Simulation summary

Ru3PtNi3Ge4 [P3m1], -1.5% biaxial strain in the (0001) plane by DFT (r2SCAN) => density of states N(E) averaged over approximately EF ± 0.4 eV 0.664 states/eV per atom
CdPb3Te4 [I4/mmm] by DFT (LDA) => density of states N(E) averaged over approximately EF ± 0.4 eV 0.301 states/eV per atom
NbZrN2 [P3m1] by DFT (LDA) => density of states N(E) averaged over approximately EF ± 0.4 eV 0.406 states/eV per atom
Cu2TiZr [Cm], -0.5% uniaxial strain along [001] by DFT (PBEsol) => density of states N(E) averaged over approximately EF ± 0.4 eV 1.095 states/eV per atom, near-EF spin polarization 0.45 %, maximum site-projected spin moment 0.335 μB, strain energy 0.052 meV per atom, applied uniaxial stress (σ > 0 for tension) -0.283 GPa
Ti8C5 [R-3m], -0.75% biaxial strain in the (0001) plane by DFT (LDA) => density of states N(E) averaged over approximately EF ± 0.4 eV 0.514 states/eV per atom
MoSi3C4 [Cm], -1% uniaxial strain along [001] by DFT (PBE) (remark: doubtful: the average over energy may be far from the value at the Fermi level itself, and can even change the other way) => density of states N(E) averaged over approximately EF ± 0.4 eV 0.231 states/eV per atom
HgPt2Se3 [P-3m1] by DFT (PBEsol) => density of states N(E) averaged over approximately EF ± 0.4 eV 0.198 states/eV per atom
Co8NbAl2Ti [P3m1] by DFT (PBE) => density of states N(E) averaged over approximately EF ± 0.4 eV 1.174 states/eV per atom, near-EF spin polarization -21.89 %, maximum site-projected spin moment 0.723 μB
Al12Hf3Sc [P4mm] by DFT (PBEsol) => density of states N(E) averaged over approximately EF ± 0.4 eV 0.293 states/eV per atom
W2SeTe3 [Pm] by rev-vdW-DF2 => density of states N(E) averaged over approximately EF ± 0.4 eV 0.268 states/eV per atom
Nb2TaTi3C6 [P-6m2] by DFT (r2SCAN) => density of states N(E) averaged over approximately EF ± 0.4 eV 0.368 states/eV per atom
Al8NiCoRh2Ru4 [Cmmm] by WC => density of states N(E) averaged over approximately EF ± 0.4 eV 0.430 states/eV per atom
Mn2PBr [Cm], -2% uniaxial strain along [100] by DFT (r2SCAN) => density of states N(E) averaged over approximately EF ± 0.4 eV 0.194 states/eV per atom, maximum site-projected spin moment 3.969 μB
Al11Ta2Ti3 [P4mm], +3.6% uniaxial strain along [100] by DFT (PBEsol) => density of states N(E) averaged over approximately EF ± 0.4 eV 0.431 states/eV per atom, strain energy 9.964 meV per atom, applied uniaxial stress (σ > 0 for tension) 5.665 GPa
WCo2Ni2Si7 [R3m], +1% biaxial strain in the (0001) plane by DFT (PBEsol) => density of states N(E) averaged over approximately EF ± 0.4 eV 0.348 states/eV per atom, strain energy 2.732 meV per atom, half-trace of the in-plane stress tensor (compression negative) 3.134 GPa
Ni5CoIr2Si8 [Pm], at 1.5 GPa by DFT (PBE) => density of states N(E) averaged over approximately EF ± 0.4 eV 0.322 states/eV per atom
TaZrHf2O8 [Amm2] by AM05 (remark: doubtful) => density of states N(E) averaged over approximately EF ± 0.4 eV 0.321 states/eV per atom
Ti2WMoAl12 [I4/mmm], at 9 GPa by DFT (PBE) => density of states N(E) averaged over approximately EF ± 0.4 eV 0.302 states/eV per atom
ZnMg [P63/mmc], +2% biaxial strain in the (0001) plane, other dimensions held by DFT (PBEsol) => density of states N(E) averaged over approximately EF ± 0.4 eV 0.325 states/eV per atom, half-trace of the in-plane stress tensor (compression negative) 2.567 GPa
VB2 [P63/mmc] by DFT (r2SCAN) => density of states N(E) averaged over approximately EF ± 0.4 eV 0.209 states/eV per atom
NbMoGe2Si2 [Pm], +0.75% biaxial strain in the (001) plane by DFT (r2SCAN) => density of states N(E) averaged over approximately EF ± 0.4 eV 0.317 states/eV per atom, strain energy 1.833 meV per atom, half-trace of the in-plane stress tensor (compression negative) 2.570 GPa
AuLaCaSi3 [Amm2], on the lattice of BaLaAuSi3 by DFT (LDA) (remark: doubtful) => density of states N(E) averaged over approximately EF ± 0.4 eV 0.432 states/eV per atom
Al2CrN3 [Pmmn] by DFT (PBE) (remark: not the ground state; doubtful) => density of states N(E) averaged over approximately EF ± 0.4 eV 0.196 states/eV per atom, near-EF spin polarization 46.23 %
ReMo3S8 [Pmm2], -1.6% biaxial strain in the (010) plane by r²SCAN+D3(BJ) => density of states N(E) averaged over approximately EF ± 0.4 eV 0.228 states/eV per atom, strain energy 6.868 meV per atom, half-trace of the in-plane stress tensor (compression negative) -3.924 GPa
VLiF4 [I41md], +1.2% biaxial strain in the (100) plane by DFT (PBEsol) (remark: doubtful) => density of states N(E) averaged over approximately EF ± 0.4 eV 0.508 states/eV per atom, near-EF spin polarization 100 %
FeMgO2 [Pmmm] by DFT (PBE) (remark: doubtful) => density of states N(E) averaged over approximately EF ± 0.4 eV 0.646 states/eV per atom
GeGa4Te7 [P-3m1] by DFT (LDA) (remark: doubtful) => density of states N(E) averaged over approximately EF ± 0.4 eV 0.471 states/eV per atom
RuPtCu2Al8 [C222], -2.25% biaxial strain in the (001) plane by DFT (r2SCAN) => density of states N(E) averaged over approximately EF ± 0.4 eV 0.378 states/eV per atom, strain energy 10.68 meV per atom, half-trace of the in-plane stress tensor (compression negative) -5.381 GPa
BaSrO20 [P422] by PBE+D3(BJ) => density of states N(E) averaged over approximately EF ± 0.4 eV 0.589 states/eV per atom
SnSi5C3Ge3 [P3m1] by optB88-vdW => density of states N(E) averaged over approximately EF ± 0.4 eV 0.267 states/eV per atom
MoW2S9 [Cmmm] by GFN1-xTB (tight binding) => density of states N(E) averaged over approximately EF ± 0.4 eV 0.514 states/eV per atom
NiCo2RuSi8 [Cm], at 8 GPa by r²SCAN+rVV10 => density of states N(E) averaged over approximately EF ± 0.4 eV 0.308 states/eV per atom